Relaxed structures from a DFT study of Ge on C's site at the 30° Shockley partial in C (Fd-3m)

They can include metastable forms and reference structures, such as a clean host or a free molecule. Learned potentials proposed many of the starting structures, and made any amorphous part.

The defect in the dipole's cell (C575Ge, charge -1, net moment 1 μB), relaxed in r2SCAN:
576
Lattice="13.4648 -12.3769 0.6472 12.7765 12.3769 -0.4994 0 0 10.0687" pbc="T T T"
C 7.864 4.344 -0.155
C 7.868 5.899 -0.167
C 10.815 3.848 -0.055
C 16.617 4.39 -0.082
C 16.61 5.918 -0.089
C 9.339 6.421 -0.101
C 18.055 6.434 -0.13
C 9.359 7.973 -0.076
C 9.403 1.778 -0.023
C 13.77 1.803 0.005
C 10.848 2.307 -0.018
C 15.204 2.328 -0.02
C 15.177 3.865 -0.049
C 12.269 4.366 -0.044
C 12.261 5.907 -0.05
C 13.714 6.422 -0.047
C 13.725 7.961 -0.03
C 10.833 8.483 -0.032
C 15.174 8.472 -0.041
C 10.883 10.029 0.022
C 15.199 10.01 -0.004
C 12.345 10.544 0.041
C 8.116 -0.295 0.133
C 9.507 0.234 0.075
C 8.141 -1.855 0.205
C 18.369 -4.403 0.316
C 6.737 -3.942 0.311
C 6.736 -2.456 0.303
C 5.282 -4.428 0.374
C 19.861 -4.026 0.408
Ge 19.869 -2.206 0.372
C 3.855 -1.86 0.47
C 3.887 -0.282 0.563
C 2.506 0.25 0.627
C 21.596 -1.71 0.69
C 2.629 1.814 0.745
C 25.885 -0.263 0.77
C 24.467 0.266 0.808
C 4.13 2.314 0.807
C 21.56 -0.192 0.902
C 4.161 3.859 0.866
C 21.665 2.388 0.995
C 21.681 3.911 1.008
C 5.645 4.351 0.983
C 20.224 1.901 1.112
C 8.612 3.833 1.144
C 18.786 4.414 1.106
C 18.782 5.932 1.104
C 7.143 6.41 1.07
C 6.027 -0.438 1.202
C 7.183 1.741 1.157
C 15.938 1.822 1.239
C 8.641 2.289 1.189
C 17.364 2.359 1.192
C 13.003 3.855 1.224
C 17.345 3.888 1.164
C 10.075 4.359 1.183
C 14.448 4.373 1.213
C 10.07 5.906 1.176
C 14.439 5.91 1.206
C 11.534 6.421 1.206
C 15.886 6.425 1.185
C 11.55 7.966 1.227
C 15.892 7.956 1.196
C 13.011 8.479 1.241
C 14.564 -0.25 1.324
C 18.806 -0.129 1.296
C 11.654 0.251 1.33
C 15.99 0.28 1.294
C 11.591 1.794 1.265
C 13.033 2.314 1.255
C 13.049 10.022 1.286
C 14.501 10.537 1.284
C 11.751 -10.541 1.389
C 13.207 -10.027 1.389
C 13.239 -8.484 1.431
C 14.701 -7.975 1.447
C 11.786 -4.376 1.448
C 13.23 -3.858 1.437
C 13.189 -2.316 1.401
C 10.284 -1.817 1.415
C 14.623 -1.794 1.389
C 10.225 -0.274 1.358
C 7.347 0.2 1.352
C 10.35 -7.959 1.471
C 10.353 -6.428 1.479
C 14.712 -6.429 1.465
C 11.8 -5.913 1.459
C 16.175 -5.918 1.496
C 16.166 -4.365 1.483
C 8.886 -3.883 1.494
C 17.628 -3.834 1.523
C 8.86 -2.346 1.463
C 17.495 -2.254 1.458
C 18.761 -1.564 1.529
C 20.198 0.425 1.47
C 19.122 -6.465 1.628
C 7.456 -5.936 1.558
C 7.451 -4.417 1.555
C 6.01 -1.91 1.55
C 20.619 -4.426 1.716
C 4.56 -3.916 1.658
C 4.575 -2.393 1.673
C 22.108 -3.883 1.818
C 4.739 0.212 1.796
C 22.201 -2.325 1.914
C 1.788 -0.271 1.869
C 0.37 0.259 1.906
C 23.664 -1.828 1.961
C 23.754 -0.253 2.058
C 22.372 0.292 2.123
C 4.865 1.763 2.061
C 22.393 1.86 2.205
C 6.387 2.243 2.307
C 6.388 3.816 2.292
C 20.958 4.425 2.29
C 19.498 2.454 2.36
C 19.501 3.939 2.351
C 7.867 4.34 2.368
C 16.62 4.389 2.438
C 7.87 5.893 2.358
C 16.611 5.918 2.43
C 9.34 6.419 2.421
C 18.058 6.433 2.387
C 9.359 7.973 2.445
C 18.089 0.348 2.529
C 9.394 1.777 2.498
C 13.773 1.803 2.524
C 18.075 1.88 2.462
C 10.845 2.305 2.502
C 15.207 2.327 2.5
C 10.814 3.847 2.464
C 15.179 3.865 2.47
C 12.268 4.366 2.475
C 12.261 5.907 2.468
C 13.715 6.423 2.471
C 13.728 7.963 2.488
C 10.834 8.482 2.492
C 15.18 8.474 2.476
C 15.212 10.015 2.512
C 13.914 -10.55 2.635
C 12.399 -0.26 2.597
C 16.705 -0.222 2.581
C 9.467 0.237 2.606
C 13.829 0.26 2.575
C 10.891 10.029 2.554
C 12.347 10.543 2.569
C 11.05 -10.011 2.676
C 15.387 -10.035 2.658
C 11.071 -8.475 2.71
C 15.425 -8.492 2.707
C 12.521 -7.965 2.7
C 12.528 -6.426 2.714
C 13.981 -5.914 2.717
C 9.617 -4.388 2.74
C 13.967 -4.372 2.707
C 11.055 -3.866 2.708
C 15.418 -3.853 2.718
C 11.021 -2.326 2.675
C 15.357 -2.307 2.686
C 8.118 -1.837 2.727
C 12.453 -1.804 2.65
C 16.78 -1.78 2.686
C 8.024 -0.303 2.661
C 16.901 -7.988 2.756
C 8.183 -6.437 2.793
C 16.914 -6.434 2.774
C 9.627 -5.919 2.751
C 18.39 -5.922 2.843
C 18.398 -4.349 2.827
C 6.717 -3.9 2.832
C 6.702 -2.355 2.824
C 5.279 -4.42 2.892
C 19.908 -3.857 2.932
C 20.031 -2.352 3.022
C 3.89 -1.859 2.985
C 3.992 -0.302 3.067
C 2.554 0.246 3.127
C 21.455 -1.811 3.169
C 20.264 0.415 3.155
C 25.877 -0.263 3.301
C 21.587 -0.23 3.333
C 24.458 0.268 3.339
C 2.641 1.81 3.256
C 4.135 2.308 3.319
C 4.165 3.859 3.38
C 20.253 1.896 3.531
C 21.676 2.395 3.492
C 21.685 3.915 3.52
C 5.647 4.353 3.497
C 18.786 4.416 3.634
C 18.782 5.933 3.629
C 7.137 6.423 3.583
C 18.964 -0.21 3.731
C 7.161 1.733 3.684
C 8.634 2.282 3.71
C 17.365 2.361 3.722
C 8.608 3.829 3.664
C 13.003 3.854 3.741
C 17.345 3.89 3.693
C 10.073 4.357 3.702
C 14.448 4.373 3.73
C 10.07 5.905 3.695
C 14.439 5.909 3.723
C 11.534 6.42 3.724
C 15.885 6.425 3.702
C 11.551 7.964 3.746
C 15.891 7.954 3.715
C 11.657 0.251 3.839
C 15.989 0.275 3.824
C 11.593 1.794 3.78
C 15.939 1.82 3.766
C 13.034 2.314 3.772
C 13.012 8.478 3.759
C 13.053 10.022 3.803
C 14.506 10.537 3.8
C 11.749 -10.541 3.911
C 13.206 -10.026 3.91
C 13.239 -8.484 3.949
C 13.187 -2.317 3.924
C 10.286 -1.817 3.927
C 14.621 -1.798 3.915
C 10.231 -0.273 3.866
C 14.563 -0.251 3.852
C 7.27 0.199 3.937
C 10.351 -7.957 3.987
C 14.702 -7.973 3.965
C 10.354 -6.427 3.997
C 14.713 -6.428 3.981
C 11.8 -5.913 3.977
C 16.179 -5.916 4.012
C 11.786 -4.376 3.966
C 16.171 -4.367 3.997
C 8.886 -3.884 4.005
C 13.23 -3.859 3.955
C 17.64 -3.843 4.034
C 8.861 -2.347 3.974
C 17.614 -2.297 3.966
C 19.118 -1.763 4.005
C 19.125 -6.457 4.142
C 7.456 -5.936 4.068
C 7.451 -4.417 4.062
C 20.614 -4.4 4.228
C 4.556 -3.919 4.18
C 4.566 -2.4 4.21
C 5.985 -1.907 4.161
C 22.099 -3.88 4.343
C 22.161 -2.32 4.42
C 1.8 -0.271 4.375
C 4.66 0.218 4.38
C 0.38 0.259 4.413
C 23.634 -1.821 4.473
C 5.971 -0.435 4.526
C 23.699 -0.252 4.586
C 22.253 0.296 4.64
C 4.844 1.773 4.59
C 22.355 1.854 4.719
C 6.379 2.255 4.827
C 6.384 3.821 4.809
C 20.961 4.416 4.806
C 19.536 2.349 4.867
C 19.521 3.895 4.862
C 7.864 4.344 4.883
C 7.864 5.902 4.87
C 16.61 5.919 4.947
C 9.337 6.422 4.937
C 18.055 6.434 4.904
C 18.215 0.296 5.014
C 9.403 1.777 5.012
C 13.77 1.803 5.041
C 18.115 1.836 4.959
C 10.848 2.307 5.017
C 15.204 2.327 5.016
C 10.815 3.848 4.981
C 15.178 3.865 4.987
C 12.269 4.366 4.992
C 16.617 4.392 4.955
C 12.261 5.907 4.986
C 13.715 6.422 4.988
C 9.354 7.975 4.96
C 13.726 7.961 5.005
C 10.83 8.483 5.007
C 15.175 8.472 4.994
C 15.201 10.011 5.032
C 13.919 -10.55 5.149
C 12.391 -0.261 5.115
C 16.766 -0.242 5.076
C 9.507 0.234 5.109
C 13.822 0.259 5.092
C 10.878 10.03 5.062
C 12.345 10.545 5.08
C 11.036 -10.02 5.194
C 15.39 -10.037 5.173
C 11.065 -8.478 5.227
C 15.426 -8.493 5.222
C 12.519 -7.968 5.217
C 12.527 -6.427 5.23
C 13.982 -5.914 5.233
C 13.97 -4.372 5.222
C 11.052 -3.866 5.225
C 15.425 -3.855 5.231
C 11.016 -2.326 5.192
C 15.387 -2.311 5.185
C 8.141 -1.856 5.239
C 12.447 -1.806 5.167
C 16.847 -1.786 5.181
C 8.115 -0.295 5.167
C 16.901 -7.99 5.272
C 8.181 -6.436 5.31
C 16.913 -6.437 5.29
C 9.626 -5.919 5.268
C 9.613 -4.387 5.258
C 18.385 -4.363 5.34
C 6.737 -3.942 5.345
C 6.735 -2.456 5.337
C 18.386 -5.927 5.359
C 5.282 -4.428 5.408
C 19.863 -3.84 5.418
C 19.857 -2.253 5.387
C 3.856 -1.86 5.505
C 3.887 -0.282 5.597
C 21.395 -1.774 5.655
C 2.507 0.251 5.662
C 25.884 -0.263 5.806
C 24.463 0.267 5.842
C 2.63 1.815 5.779
C 4.13 2.316 5.841
C 21.51 -0.219 5.913
C 4.162 3.862 5.9
C 21.667 2.389 6.026
C 21.681 3.912 6.041
C 5.645 4.354 6.015
C 20.229 1.906 6.142
C 18.786 4.414 6.139
C 18.782 5.933 6.138
C 7.127 6.435 6.087
C 6.027 -0.438 6.237
C 7.183 1.74 6.191
C 8.641 2.287 6.223
C 17.37 2.351 6.221
C 8.611 3.83 6.177
C 17.347 3.885 6.196
C 10.074 4.359 6.218
C 14.448 4.374 6.247
C 10.069 5.907 6.21
C 14.439 5.91 6.24
C 11.533 6.421 6.24
C 15.886 6.427 6.219
C 15.893 7.957 6.231
C 18.888 -0.2 6.325
C 15.999 0.271 6.322
C 11.591 1.793 6.299
C 15.942 1.817 6.27
C 13.032 2.314 6.289
C 13.002 3.855 6.258
C 11.548 7.965 6.261
C 13.01 8.479 6.275
C 13.051 10.023 6.319
C 14.502 10.537 6.318
C 11.75 -10.542 6.423
C 13.207 -10.027 6.424
C 13.191 -2.318 6.432
C 10.283 -1.817 6.449
C 14.631 -1.799 6.418
C 10.224 -0.274 6.393
C 14.569 -0.253 6.354
C 7.347 0.2 6.386
C 11.653 0.251 6.364
C 13.239 -8.485 6.465
C 10.35 -7.959 6.505
C 14.702 -7.974 6.481
C 10.353 -6.428 6.513
C 14.712 -6.43 6.498
C 11.8 -5.914 6.493
C 16.176 -5.919 6.528
C 11.786 -4.376 6.482
C 16.166 -4.37 6.514
C 8.885 -3.883 6.529
C 13.231 -3.86 6.47
C 8.858 -2.347 6.497
C 17.592 -2.299 6.49
C 19.06 -1.754 6.513
C 20.213 0.434 6.492
C 7.456 -5.936 6.592
C 7.451 -4.417 6.589
C 17.629 -3.849 6.552
C 6.011 -1.91 6.585
C 19.12 -6.456 6.657
C 20.598 -4.37 6.73
C 4.56 -3.916 6.692
C 4.576 -2.393 6.708
C 4.739 0.212 6.83
C 22.085 -3.872 6.851
C 22.12 -2.323 6.913
C 1.788 -0.271 6.902
C 0.369 0.26 6.939
C 23.627 -1.821 6.97
C 23.742 -0.255 7.084
C 22.356 0.277 7.146
C 4.865 1.763 7.095
C 22.388 1.855 7.233
C 6.386 2.243 7.34
C 6.386 3.816 7.323
C 20.958 4.425 7.324
C 19.5 2.455 7.387
C 19.501 3.94 7.383
C 7.864 4.341 7.392
C 7.865 5.896 7.376
C 18.058 6.433 7.421
C 18.101 0.318 7.53
C 9.394 1.776 7.531
C 18.083 1.866 7.472
C 10.844 2.305 7.536
C 15.208 2.326 7.53
C 10.813 3.847 7.497
C 15.18 3.864 7.502
C 12.268 4.366 7.508
C 16.62 4.389 7.468
C 12.261 5.907 7.502
C 16.611 5.918 7.462
C 9.335 6.423 7.45
C 13.715 6.423 7.504
C 9.349 7.98 7.475
C 13.728 7.963 7.521
C 10.827 8.485 7.52
C 15.18 8.475 7.51
C 15.213 10.016 7.546
C 12.398 -0.261 7.628
C 16.711 -0.231 7.6
C 9.467 0.236 7.64
C 13.829 0.26 7.605
C 13.773 1.803 7.555
C 10.879 10.031 7.568
C 12.342 10.545 7.591
C 13.914 -10.55 7.668
C 11.048 -10.014 7.708
C 15.386 -10.036 7.692
C 11.069 -8.476 7.743
C 15.424 -8.493 7.741
C 12.52 -7.967 7.734
C 12.527 -6.427 7.747
C 13.967 -4.373 7.739
C 11.054 -3.866 7.741
C 15.418 -3.856 7.747
C 11.02 -2.326 7.707
C 15.367 -2.311 7.695
C 12.451 -1.805 7.68
C 16.802 -1.786 7.693
C 8.024 -0.303 7.695
C 16.898 -7.99 7.79
C 8.183 -6.437 7.827
C 16.91 -6.438 7.808
C 9.627 -5.919 7.785
C 13.98 -5.915 7.75
C 9.616 -4.388 7.774
C 8.118 -1.837 7.761
C 18.382 -5.929 7.875
C 5.279 -4.42 7.926
C 18.377 -4.364 7.855
C 6.717 -3.9 7.867
C 19.849 -3.837 7.93
C 6.702 -2.355 7.858
C 19.827 -2.25 7.852
C 3.89 -1.859 8.019
C 3.992 -0.302 8.101
C 21.405 -1.774 8.16
C 2.554 0.245 8.161
C 20.257 0.435 8.195
C 25.875 -0.262 8.33
C 2.641 1.809 8.29
C 21.575 -0.222 8.367
C 24.455 0.269 8.368
C 4.134 2.307 8.353
C 4.163 3.856 8.414
C 21.675 2.397 8.524
C 5.645 4.35 8.529
C 20.25 1.904 8.566
C 21.684 3.916 8.553
C 7.136 6.414 8.589
C 18.916 -0.163 8.737
C 7.161 1.734 8.718
C 8.633 2.283 8.742
C 17.363 2.361 8.742
C 8.607 3.831 8.694
C 17.344 3.889 8.717
C 10.073 4.358 8.734
C 18.785 4.415 8.666
C 10.068 5.906 8.726
C 18.782 5.933 8.663
C 15.885 6.424 8.736
C 15.891 7.954 8.749
C 15.983 0.277 8.848
C 11.593 1.794 8.814
C 15.936 1.821 8.792
C 13.034 2.314 8.805
C 13.003 3.854 8.774
C 14.448 4.373 8.763
C 14.439 5.909 8.756
C 11.533 6.421 8.756
C 11.549 7.966 8.776
C 13.011 8.479 8.79
C 13.05 10.022 8.832
C 14.504 10.537 8.831
C 11.748 -10.541 8.943
C 13.205 -10.027 8.943
C 13.185 -2.317 8.948
C 14.617 -1.797 8.935
C 18.969 -1.665 8.889
C 10.232 -0.273 8.9
C 14.559 -0.251 8.878
C 11.657 0.251 8.872
C 13.238 -8.484 8.983
C 10.351 -7.957 9.021
C 14.701 -7.974 8.999
C 10.354 -6.427 9.031
C 14.711 -6.43 9.015
C 11.8 -5.913 9.011
C 16.174 -5.92 9.046
C 11.786 -4.376 9
C 16.165 -4.367 9.032
C 8.886 -3.884 9.04
C 13.229 -3.859 8.987
C 8.861 -2.347 9.008
C 17.556 -2.276 8.979
C 10.286 -1.817 8.96
C 7.27 0.199 8.971
C 7.456 -5.936 9.102
C 7.451 -4.418 9.096
C 17.629 -3.844 9.067
C 19.117 -6.464 9.171
C 20.606 -4.418 9.246
C 4.556 -3.919 9.214
C 4.565 -2.4 9.244
C 5.985 -1.907 9.196
C 22.092 -3.876 9.375
C 22.169 -2.307 9.438
C 1.799 -0.272 9.408
C 4.659 0.218 9.414
C 0.379 0.258 9.445
C 23.642 -1.819 9.476
C 5.971 -0.435 9.56
C 23.704 -0.248 9.612
C 4.844 1.773 9.624
C 22.263 0.307 9.676
C 22.356 1.859 9.751
C 6.383 3.821 9.843
C 20.96 4.416 9.841
C 6.379 2.255 9.861
C 19.53 2.352 9.903
C 19.52 3.896 9.897
C 18.171 0.347 10.038
C 18.097 1.858 9.984
C 12.391 -0.261 10.148
C 16.737 -0.224 10.104
C 13.821 0.26 10.125
C 13.918 -10.551 10.182
C 11.036 -10.017 10.227
C 15.388 -10.039 10.207
C 11.018 -2.326 10.226
C 15.358 -2.304 10.208
C 12.449 -1.805 10.2
C 16.783 -1.774 10.204
C 11.065 -8.478 10.261
C 15.423 -8.497 10.257
C 12.519 -7.968 10.252
C 16.894 -7.998 10.307
C 16.904 -6.451 10.325
C 8.181 -6.437 10.344
C 12.526 -6.427 10.265
C 9.626 -5.919 10.302
C 13.981 -5.914 10.268
C 9.614 -4.387 10.292
C 13.967 -4.372 10.256
C 11.052 -3.865 10.259
C 15.418 -3.852 10.265
C 18.364 -5.95 10.394
